{"formula": "Cu₃SbTe₄", "sg": "I4̄2m", "xc": "SG4", "remark": "doubtful: it includes the strain energy of another functional's geometry", "formation energy [eV/atom]": 0.0}
{"formula": "Rh₂AgGa₂", "sg": "P4/mbm", "case": "neutral silver vacancy, 30 atoms per supercell, pure elements as reference", "xc": "r2SCAN+SOC", "remark": "doubtful: it includes the strain energy of another functional's geometry", "formation energy [eV]": 0.3}